First-principles data

KVO₂(SeO₄)·3H₂O (P2₁), mobile electrons / HSE06 with spin–orbit coupling / maximum PF/τ at 300 K: 16 ×10¹⁰ W/(m K² s) / maximum PF/τ at 600 K: 24 ×10¹⁰ W/(m K² s) / maximum PF/τ at 900 K: 26 ×10¹⁰ W/(m K² s)
Ti₃SnO₈ (Immm), hole transport / HSE06 with spin–orbit coupling / maximum PF/τ at 300 K: 5.8 ×10¹⁰ W/(m K² s) / maximum PF/τ at 600 K: 15 ×10¹⁰ W/(m K² s) / maximum PF/τ at 900 K: 27 ×10¹⁰ W/(m K² s)
SrSn2O3 (Pcca), holes / r²SCAN with spin–orbit coupling / maximum PF/τ at 300 K: 8.6 ×10¹⁰ W/(m K² s) / maximum PF/τ at 600 K: 12 ×10¹⁰ W/(m K² s) / maximum PF/τ at 900 K: 15 ×10¹⁰ W/(m K² s)
Sr₂Bi₃ (Pnna), mobile electrons / HSE06 with spin–orbit coupling / maximum PF/τ at 300 K: 0.54 ×10¹⁰ W/(m K² s) / maximum PF/τ at 600 K: 1.6 ×10¹⁰ W/(m K² s) / maximum PF/τ at 900 K: 2.7 ×10¹⁰ W/(m K² s)
double perovskite NaLaMgWO₆ (C2/m), hole transport / HSE06 with spin–orbit coupling / maximum PF/τ at 300 K: 15 ×10¹⁰ W/(m K² s) / maximum PF/τ at 600 K: 20 ×10¹⁰ W/(m K² s) / maximum PF/τ at 900 K: 24 ×10¹⁰ W/(m K² s)
cesium hexafluoroarsenate (CsAsF₆) (R3̄), hole transport / r²SCAN with spin–orbit coupling (remark: The holes are so heavy that they may hop rather than move in bands, which the calculation assumes) / maximum PF/τ at 300 K: 4.1 ×10¹⁰ W/(m K² s) / maximum PF/τ at 600 K: 3.9 ×10¹⁰ W/(m K² s) / maximum PF/τ at 900 K: 3.2 ×10¹⁰ W/(m K² s)
SrLaAgTe₂S (Cmcm), mobile electrons / HSE06 with spin–orbit coupling / maximum PF/τ at 300 K: 3.4 ×10¹⁰ W/(m K² s) / maximum PF/τ at 600 K: 10 ×10¹⁰ W/(m K² s) / maximum PF/τ at 900 K: 20 ×10¹⁰ W/(m K² s)
Nb₂PdS₆ (C2/m), mobile electrons / HSE06 with spin–orbit coupling / maximum PF/τ at 300 K: 22 ×10¹⁰ W/(m K² s) / maximum PF/τ at 600 K: 29 ×10¹⁰ W/(m K² s) / maximum PF/τ at 900 K: 34 ×10¹⁰ W/(m K² s)
C8H6Br2HgN4 (P21/c), electrons / HSE06 with spin–orbit coupling / maximum PF/τ at 300 K: 8.0 ×10¹⁰ W/(m K² s) / maximum PF/τ at 600 K: 9.9 ×10¹⁰ W/(m K² s) / maximum PF/τ at 900 K: 10 ×10¹⁰ W/(m K² s)
talc-1A (Mg₃Si₄O₁₀(OH)₂), hole transport / r²SCAN with spin–orbit coupling (remark: The holes are so heavy that they may hop rather than move in bands, which the calculation assumes) / maximum PF/τ at 300 K: 12 ×10¹⁰ W/(m K² s) / maximum PF/τ at 600 K: 20 ×10¹⁰ W/(m K² s) / maximum PF/τ at 900 K: 22 ×10¹⁰ W/(m K² s)
C₁₄H₁₆N₁₄Zn (C2/m), mobile electrons / r²SCAN with spin–orbit coupling / maximum PF/τ at 300 K: 5.5 ×10¹⁰ W/(m K² s) / maximum PF/τ at 600 K: 9.2 ×10¹⁰ W/(m K² s) / maximum PF/τ at 900 K: 10 ×10¹⁰ W/(m K² s)
anatase hafnia, mobile electrons / HSE06 with spin–orbit coupling / maximum PF/τ at 300 K: 4.2 ×10¹⁰ W/(m K² s) / maximum PF/τ at 600 K: 12 ×10¹⁰ W/(m K² s) / maximum PF/τ at 900 K: 20 ×10¹⁰ W/(m K² s)